Calculations on TaIr in P4/mmm with DFT-r2SCAN yield an electronic density of states N(EF) with SO coupling of 0.71 per eV per atom and a SOC-corrected cohesive energy of 7.60 eV per atom. With r²SCAN+rVV10, we obtain for La2Ga2Te in R-3m an electronic density of states N(EF) with SO coupling of 0.26 per eV per atom. With r²SCAN+rVV10, we obtain for Ca2La4Sb3O2 in I4/mmm an electronic density of states N(EF) with SO coupling of 0.25 per eV per atom. Calculations on Ba2Pt4GaSb3 in P-4m2 with DFT-r2SCAN yield an electronic density of states N(EF) with SO coupling of 0.53 per eV per atom.